Calculated properties

| formula | space group | theory | remark | top zone-centre optical mode [cm⁻¹] |
|---|---|---|---|---|
| NaPb3Ta2O9 | P-3m1, No. 164 | MACE-MPA-0 (machine-learned potential) | without LO-TO splitting | 798 |
| MnGaAl | P4_2/mmc, No. 131 | SevenNet-l3i5 (machine-learned potential) | without LO-TO splitting | 359 |